DFT results

Q: What does r²SCAN+rVV10 give for HgPtTe in #216?
A: The total magnetic moment per atom is 0.00 μ_B/atom.

Task: estimate the r2SCAN meta-GGA result for BeB$_2$C$_2$ in #60.
Answer: total magnetic moment per atom 0.00 μ_B/atom

Task: estimate the HSE06 hybrid DFT result for CuAu2TaTe4 in P-42m.
Answer: total magnetic moment per atom 0.00 μ_B/atom

Q: What does r2SCAN meta-GGA give for CaSn5 in P-3m1?
A: The total magnetic moment per atom is 0.00 μ_B/atom.

Task: estimate the HSE06 hybrid DFT result for ScGa$_3$O$_5$ in #12.
Answer: total magnetic moment per atom 0.00 μ_B/atom

Q: What does r2SCAN meta-GGA give for LaThRu$_2$As$_2$O$_2$ in #99?
A: The total magnetic moment per atom is 0.00 μ_B/atom.

Q: What does r²SCAN+rVV10 give for MgInAlTe4 in I-4?
A: The total magnetic moment per atom is 0.00 μ_B/atom.

Task: estimate the HSE06 hybrid DFT result for boron oxide (B$_2$O$_3$) in #41.
Answer: total magnetic moment per atom 0.00 μ_B/atom

Task: estimate the r²SCANh result for Cs$_2$Lu$_4$Ga$_4$Hf$_4$O$_{21}$ in #143.
Answer: total magnetic moment per atom 0.00 μ_B/atom

Q: What does r²SCAN+rVV10 give for TaW$_2$As$_3$ in #187?
A: The total magnetic moment per atom is 0.00 μ_B/atom.

Task: estimate the r2SCAN meta-GGA result for Ta3Ru2 in C2/m.
Answer: total magnetic moment per atom 0.00 μ_B/atom

Q: What does r2SCAN meta-GGA give for KV$_4$O$_8$ in #87?
A: The total magnetic moment per atom is 0.38 μ_B/atom.